Calculated properties

chlorinated m-HfO2(-111), Cl areal density 9.2 × 10¹⁴ cm⁻², reaction Hf(C2H5)2* + Cl* + C2H6(g) → Hf(C2H5)3* + HCl(g) at a top Hf atom (originally bonded to 4 O and 3 Cl), 1.31 nm² cell
functional: RPBE//r2SCAN+rVV10
remark: not checked against measurements; includes the strain of a crowded layer; may include a rearrangement of the surface
energy change on ligand uptake: 2.46 eV

fivefold site of GaF3(01-12), reaction GaCl2* + F* + SiCl4(g) → GaCl3* + SiFCl3(g) at a top Ga atom (originally bonded to 5 F), 2.01 nm² cell
functional: ωB97M-V//r2SCAN+rVV10
remark: not checked against measurements; a state may be metastable
energy change on ligand uptake: 0.15 eV

clean CaO(100), reaction Ca* + Hhfac(g) → Ca(hfac)* + H* (on O) at a top Ca atom (originally bonded to 5 O), 1.37 nm² cell
functional: rev-vdW-DF2//r2SCAN+rVV10
remark: not checked against measurements
energy change on ligand uptake: -2.68 eV

glassy AlF3, reaction Al(hfac)2* + F* + Hhfac(g) → Al(hfac)3* + HF(g) at a top Al atom (originally bonded to 5 F), 1.39 nm² cell
functional: r2SCAN+rVV10
remark: not checked against measurements; a state may be metastable; crowded by its periodic images; one site of one small amorphous model
energy change on ligand uptake: 0.60 eV

clean (0001)-oriented α-Al2O3 slab, reaction AlCl3* + NH3(g) → AlCl3(NH3)* at a top Al atom (originally bonded to 3 O), 1.37 nm² cell
functional: r2SCAN+rVV10
remark: not checked against measurements; a state may be metastable
energy change on ligand uptake: 1.04 eV

bare bixbyite In2O3(111), reaction InCl3(PEt3)* + PEt3(g) → InCl3(PEt3)2* at a top In atom (originally bonded to 5 O), 1.78 nm² cell
functional: rev-vdW-DF2//r2SCAN+rVV10
remark: not checked against measurements; a state may be metastable
energy change on ligand uptake: -0.81 eV

(110) facet of ZnF2, reaction Zn(C2H5)* + F* + Zn(C2H5)2(g) → Zn(C2H5)2* + ZnF(C2H5)(g) at a top Zn atom (originally bonded to 5 F), 1.65 nm² cell
functional: ωB97M-V//r2SCAN+rVV10
remark: not checked against measurements; a state may be metastable
energy change on ligand uptake: 1.73 eV

(100) facet of HfF4, reaction Hf(acac)3* + F* + Hacac(g) → Hf(acac)4* + HF(g) at a top Hf atom (originally bonded to 6 F), 1.52 nm² cell
functional: HSE06-D3(BJ)//r2SCAN+rVV10
remark: not checked against measurements; a state may be metastable; crowded by its periodic images
energy change on ligand uptake: 0.80 eV

fluorinated bixbyite Y2O3(111), with 3.1 F per nm², reaction Y* + F* + HCOOH(g) → Y(HCOO)* + HF(g) at a top Y atom (originally bonded to 3 O and 3 F), 1.94 nm² cell
functional: r2SCAN+rVV10
remark: not checked against measurements; a state may be metastable
energy change on ligand uptake: 0.18 eV

(10-14) facet of CoCl2, reaction Co* + Cl* + Hhfac(g) → Co(hfac)* + HCl(g) at a top Co atom (originally bonded to 5 Cl), 1.49 nm² cell
functional: HSE06-D3(BJ)//r2SCAN+rVV10
remark: not checked against measurements
energy change on ligand uptake: 0.57 eV

Ga2O3(010) (β phase, bare surface), reaction GaCl3* + pyridine(g) → GaCl3(py)* (py = pyridine) at a top Ga atom (originally bonded to 3 O), 1.37 nm² cell
functional: RPBE//r2SCAN+rVV10
remark: not checked against measurements; a state may be metastable; the surface is metastable, as it has a lower form
energy change on ligand uptake: -0.16 eV

LaF3(0001), reaction LaCl2* + F* + HCl(g) → LaCl3* + HF(g) at a top La atom (originally bonded to 9 F), 1.33 nm² cell
functional: rev-vdW-DF2//r2SCAN+rVV10
remark: not checked against measurements
energy change on ligand uptake: -0.07 eV

(100)-oriented β-ZrF4 surface, reaction Zr(NH2)2* + F* + NH3(g) → Zr(NH2)3* + HF(g) at a top Zr atom (originally bonded to 6 F), 1.54 nm² cell
functional: rev-vdW-DF2//r2SCAN+rVV10
remark: not checked against measurements; a state may be metastable
energy change on ligand uptake: 0.99 eV

fluorinated w-ZnO(10-10) (11.9 F/nm²), reaction Zn(py)* + pyridine(g) → Zn(py)2* (py = pyridine) at a top Zn atom (originally bonded to 4 F and 1 O), 1.34 nm² cell
functional: r2SCAN+rVV10
remark: not checked against measurements; a state may be metastable; the surface is metastable, as it has a lower form
energy change on ligand uptake: -1.63 eV

F-terminated m-ZrO2(-111) (18.0 F nm⁻²), reaction Zr(acac)2* + F* + Sn(acac)2(g) → Zr(acac)3* + SnF(acac)(g) at a top Zr atom (originally bonded to already come out onto the surface, 6.4 Å from its site, and has 6 F), in a rebuilt form of the surface, 1.33 nm² cell
functional: rev-vdW-DF2//r2SCAN+rVV10
remark: not checked against measurements; crowded by its periodic images; includes a rearrangement of the surface; the surface has many rebuilt forms, and lower ones may exist; the surface is metastable, as it has a lower form
energy change on ligand uptake: -0.03 eV

low-cristobalite SiO2(101) with 4.9 F per nm², reaction Si* + F* + CF3COOH(g) → Si(CF3COO)* + HF(g) at a top Si atom (originally bonded to 3 O and 1 F), 1.63 nm² cell
functional: rev-vdW-DF2//r2SCAN+rVV10
remark: not checked against measurements
energy change on ligand uptake: 0.54 eV